DFT results

When a neutral Fe vacancy (8-fold site) in VFe4Al3 (P4/mmm) (32-atom cell, from the pure elements) is calculated with r²SCAN (remark: doubtful), the defect formation energy is 0.1 eV.